Q: What does r²SCAN give for an O atom (bonded to 2 In and 1 Ga at 1.80 to 2.20 Å) in low-density non-crystalline InGaZnO4 (mass density 5.24 g/cm³) (melt-quench model no. 3, without defects) (remark: such values missed their lab check; a learned potential made the glass)?
A: The quadrupole coupling C_Q of ¹⁷O is 4.33 MHz and the field-gradient asymmetry η is 0.65.

Q: What does HSE06 on r2SCAN geometries give for an O atom (bonded to 3 In and 1 Ga at 2.05 to 2.55 Å) in amorphous mixed oxide of indium, gallium and zinc in the atomic proportions 3:1:1 (melt-quench model no. 2, without defects) (remark: such values missed their lab check; a learned potential made the glass)?
A: The quadrupole coupling C_Q of ¹⁷O is -1.52 MHz.